Computed values

Compound & System & Theory & Remark & Result \\
\hline
Ru(0001) with no preadsorbed species & band of the symmetric C-H stretch of CH3 bonded to N (3 modes per cell) at the reacting site after the step Ta(NMe2)5 → Ta(NMe2)4* + NMe2*, 1.0 nm² cell & rev-vdW-DF2 & such values missed their lab check in r2SCAN+rVV10; the product may have lower forms & intensity-weighted band center in the harmonic approximation 2829 cm-1 \\
amorphous In-Zn oxide (In:Zn = 5:1) & In atom (bonded to 6 O; 3.58 Å from the defect) at an O vacancy (charge +2; the missing O was bonded to 4 In; nearest metals In at 1.8 Å, In at 2.4 Å, In at 2.9 Å, In at 3.0 Å and Zn at 3.2 Å) & LAK on r2SCAN geometries & such values missed their lab check, which had only other elements; a learned potential made the glass & ¹¹⁵In nuclear quadrupole coupling constant (C_Q) -204 MHz \\